First-principles data

crystal	symmetry	case	method	remark	minimum principal component of the elastic dipole tensor for q = 0 (positive = expansive) [eV]	P_2 (q = 0), elastic dipole tensor eigenvalue with P_1 ≤ P_2 ≤ P_3 (positive for expansion) [eV]	largest principal value of the elastic dipole tensor in charge state 0 (positive for lattice expansion) [eV]
BN	F4̄3m, #216	Hᵢ–Be_{B} complex, ground-state configuration in each charge state	r²SCAN	not checked against measurements	7.8	12.9	17.7